Calculated properties

With RPBE, we obtain for Si dangling-bond defect of the N_2O≡Si type near the interface of Si2N2O on Si(001) (3.4 Å into the amorphous Si2N2O from interface 2, total charge 0, reaction: Si• + HF → Si-F + H) (remark: one path at one site in one model; the released atom ends up bonded, not free; an end point may not be fully relaxed; the reactants have a lower arrangement; not checked against measurements) an EIS − E(DB⁰) − E(HF, gas) of 0.83 eV. Calculations on a C dangling-bond centre (C adatom over second-layer C, three Si neighbours) near the SiO2 interface of polar-face 4H-SiC (0.5 Å into the amorphous SiO2 from interface 1, the Si face, (0001), of 4H-SiC against SiO2, total charge 0, reaction: C• + HF → C-F + H) with r²SCAN+rVV10 (remark: one path at one site in one model; the released atom ends up bonded, not free; an end point may not be fully relaxed; the path dips below its start; not checked against measurements) yield an EIS − E(DB⁰) − E(HF, gas) of -0.49 eV.